Formula; Method; log10 of the free hole concentration p in cm⁻³; log₁₀(compensating charge density/cm⁻³); Supersaturation (μ − μ_sat) [eV]
10^20.3 cm⁻³ Al-doped 4H-SiC from growth at 2200 °C and anion share 1; VASP (PBEsol with hybrid band edges); 17.96; 18.11; -0.0450